At the r²SCAN+rVV10 level, Sc6As2S (space group C2/m) shows a formation energy of -1.26 eV atom⁻¹.
According to r2SCAN, Cs4Mg2Pb2As3P (space group Fmm2) has a formation energy of -0.50 eV atom⁻¹.